Simulation summary

[DFT-PBEsol] AlAs3Ga2 in P3m1, +3.6% biaxial strain in (0001), no Poisson relaxation: calculated electronic band gap = 0.17 eV
[DFT (r2SCAN)] CaSnZn2 in Fm-3m: formation energy from the elements = -0.20 eV/atom
[DFT (r2SCAN)] Ge2HfO8Sn in Pmmm: electron effective mass m* = 0.29 mₑ
[PET-OMat-S (machine-learned potential)] Sr2CuIrIn4 in Amm2: minimum optical phonon frequency ω_min at the Γ point (imaginary modes negative) = 62.13 1/cm
[GAM] La2AgCu in P4/mmm: formation energy from the elements = -0.09 eV/atom
[AM05] FeSi2 in Fm-3m: formation energy from the elements = -0.40 eV/atom; vs measured: FeSi2 (Cmce): formation enthalpy = -81.9 kJ/mol
[DFT-PBEsol] CoSi2WZr in I-4m2, -3% (110) biaxial strain: V/N = 14.5 Å3/atom
[PET-MAD-S 1.6+D3(BJ) (machine-learned potential)] AgAlO4Si in I-4: V/N = 13.3 Å3/atom